Crystal  Method  Remark  d(ad–C), shortest, most stable site [Å]  Adsorption height at the most stable site, measured from the clean surface's topmost atom [Å]  Bader charge at the preferred adsorption site [e]  Unsigned Hirshfeld spin moment of the adatom in its ground-state adsorption site [μ_B]
V/graphene (single adatom)  r2SCAN+rVV10  -  2.37  1.89  0.67  3.78
a single Hf adatom on bare TiC(100)  r2SCAN+rVV10  -  2.12  1.85  1.15  0.91
Co/Cu(111) (single Co adatom, 0.25 ML C)  r2SCAN+rVV10  the adatom is metastable, as it's lower once it enters or rearranges the surface; functionals disagree on its spin; the added element's arrangement is assumed  1.73  0.79  0.57  1.21